| Formula | Space group | System | Functional | Remark | Result |
|---|---|---|---|---|---|
| hafnium oxide | Pca2_1 | Ta_{Hf}–Y_{Hf} pair | r²SCAN | - | transition level above valence band (+1/0) -0.12 eV; transition level above valence band (0/-1) 4.10 eV |
| ordered AlAs0.5P0.5 | P-4m2 | (112) slab, terminated by Al2AsP over Al2AsP, from the bulk band edges | HSE | - | ionization potential 5.96 eV |
| MgZn3Te4 | I-42m | (110) surface, ending in MgZnTe2 over Te, from the bulk band edges | r2SCAN+rVV10 | - | electron affinity 3.48 eV |
| La4Si2O7Se3 | I4_1/amd | vanadium substituting for lanthanum, 16h site at (0, 0.01, 0.33) | r2SCAN with HSE06 band edges | - | zero phonon line (electron capture at charge 0) 2.28 eV; relaxation energy (electron capture at charge 0) 0.67 eV; mean phonon energy (electron capture at charge 0) 43 meV; lower bound on the Huang Rhys factor (electron capture at charge 0) 15.6; classical barrier to nonradiative capture (electron capture at charge 0) 0.98 eV; emission peak if radiative (electron capture at charge 0) 1.62 eV |
| indium gallium zinc oxide | R3m | Cr_{Ga}, in the growth regime where the defect forms most readily | r2SCAN with HSE06 band edges | - | formation energy with Fermi level at valence band top (charge +3) -2.01 eV; formation energy with Fermi level at valence band top (charge +2) -1.75 eV; formation energy with Fermi level at valence band top (charge +1) -0.94 eV; formation energy with Fermi level at valence band top (charge 0) 1.02 eV; formation energy with Fermi level at valence band top (charge -1) 4.66 eV |
| IrPS | P2_13 | V_{Ir} | r2SCAN with HSE06 band edges | further charges may be stable | transition level above valence band (+3/+2) 0.52 eV; transition level below conduction band (+3/+2) 2.19 eV; transition level above valence band (+2/+1) 0.71 eV; transition level below conduction band (+2/+1) 2.00 eV; transition level above valence band (+1/0) 0.89 eV; transition level below conduction band (+1/0) 1.82 eV |
| La5Gd3O12 | P1 | (01-1) surface, ending in LaO over O, from the bulk band edges | HSE | - | electron affinity 0.05 eV |
| CaCu2O4 | I4_1/a | neutral V_{Cu}, Cu-rich | r²SCAN | - | formation energy 4.80 eV |
| PtSn4 | Ccce | (110) slab, terminated by Sn over Sn and Pt | r²SCAN | - | outer atoms move out from slab middle (Sn) -0.20 Å |
| TmOI | P4/nmm | O on I's site | DD-RSH-CAM | 4f levels left out | transition level above valence band (+1/-1) 1.71 eV; transition level below conduction band (+1/-1) 3.27 eV |
| CaPtAl | Pnma | neutral V_{Pt}, Pt-rich | r²SCAN | - | formation energy 2.98 eV |
| Bi4InS7 | Cm | (001) slab, terminated by S over Bi | r2SCAN+rVV10 | - | mean surface energy 0.30 J/m²; mean tensile surface stress averaged over directions 0.2 N/m |